Formula	System	Method	Remark	E(+3/+2) − E_v, orthorhombic Hf0.5Zr0.5O2 [eV]
an O vacancy with added NH near the interface of orthorhombic Hf0.5Zr0.5O2(100) on amorphous SiO2	0.3 Å into the orthorhombic Hf0.5Zr0.5O2 from interface 1	HSE06	one site in one model; a metastable level; the passivant doesn't stay bonded at the defect; a nearby site is lower; a lower state of another sort isn't counted; includes a wider rearrangement of the stack; its depth differs with its charge; this method missed its lab check	2.22